Crystal; Space group; Case; Functional; Remark; Result
amorphous Ga-Zn-O with Ga:Zn = 1:2; -; "O atom (bonded to 1 Ga and 3 Zn; 3.48 Å from the defect) at an O vacancy holding two H (charge +2; as one H on metal and a hydroxyl; the missing O was bonded to 1 Ga and 3 Zn; nearest metals Zn at 1.7 Å, Zn at 2.0 Å, Zn at 2.9 Å, Ga at 3.0 Å and Zn at 3.1 Å)"; LAK on r2SCAN geometries; "such values missed their lab check; a learned potential made the glass; includes a lasting rearrangement of the glass"; nuclear quadrupole coupling constant C_Q of ¹⁷O -2.78 MHz
aqueous cleavage of the Zn-O bond of Zn(OH)(H2O)2-OIn(OH)2(H2O) (a cluster model of an oxide of In, Ga, Zn or Sn, such as IGZO or ITO) by water; -; +3 explicit H2O, pure H2O, hydrolysis; ωB97M-V/SMD//B3LYP-D4; "this method missed its lab check; includes the metal's uptake of water; the metal may hold too few waters; forms with a further bridge, which can be much lower, were left out"; "Gibbs free energy of the reactant complex relative to the separated reactants at 25 °C -18.9 kJ/mol; transition-state Gibbs energy with respect to the separated reactants (Zn–O scission, 25 °C) 18.8 kJ/mol; Gibbs energy ΔG of the post-reactive complex relative to the reactants at infinite separation (25 °C) 2.9 kJ/mol"
ferroelectric LiO3Ta; -; Rh substituting for Li; DD-RSH-CAM; -; "nearest-neighbour Rh–O distance, charge state 0 2.27 Å; rhodium displacement from the lattice site in the 0 charge state 0.21 Å; nearest-neighbour Rh–O distance, charge state -2 2.01 Å; rhodium displacement from the lattice site in the -2 charge state 0.89 Å"
decomposition of surface-bound CCHCHCHCO to surface-bound CCHCHCHC and oxygen adatom on Rh(100); -; -; harmonic transition-state theory on optB88-vdW//rev-vdW-DF2; the same calculation in rev-vdW-DF2 missed its lab check on barriers; "base-10 logarithm of the forward reaction rate constant in s⁻¹ at 200 °C 4.3; base-10 logarithm of the forward reaction rate constant in s⁻¹ at 300 °C 5.8; base-10 logarithm of the forward reaction rate constant in s⁻¹ at 400 °C 6.9; log10(k_rev/s⁻¹) at 300 °C, per site at unit coverages 3.9"
hydroxylated wurtzite ZnO(0001) surface with 5.6 OH per nm² in bridge sites; -; "N atom (in H8NSi3; bonded to 3 Si, and to Zn of the surface) of reacted trisilylamine (split into H8NSi3 (on O and Zn) and H (on Zn)), adsorbed at an areal density of 0.92/nm²"; PBEsol ΔSCF on r2SCAN+rVV10 geometries; "its lab check passed, but had no case like this; the slab has an unscreened polarization field; the slab's own field lowers the top's lines by roughly 0.2 eV against the substrate's; other products may be lower"; N 1s BE (vs. E_vac of the adsorbate-free surface, one-point calibration to experiment) 401.35 eV
cubic Ni3Si; Pm-3m; Br bound to the Si vacancy; PBEsol on rescaled r2SCAN geometries; "not checked against measurements; the small cell strains the interstitial, raising its energy"; "base-10 logarithm of the number of vacancies per host atom needed to bind half of the bromine atoms at 100 °C -92.3; base-10 logarithm of the number of vacancies per host atom needed to bind half of the bromine atoms at 400 °C -50.9; base-10 logarithm of the number of vacancies per host atom needed to bind half of the bromine atoms at 800 °C -31.6"
amorphous In2O3; -; In atom (bonded to 6 O at 2.05 to 2.39 Å), defect-free, quenched sample 6; HSE06 on r2SCAN geometries; "such values missed their lab check, which had only other elements; a learned potential made the glass"; quadrupole coupling constant C_Q of ¹¹⁵In -281 MHz
non-polar orthorhombic (Pbcn) Hf0.5Zr0.5O2 with Se on 6.25% of the anion sites; -; stress-free, Hf16Zr16O60Se4 SQS supercell, one configuration; HSE06 on r2SCAN+rVV10 geometries; not checked against measurements; ΔE relative to the polar Pca2_1 phase -57.5 meV per formula unit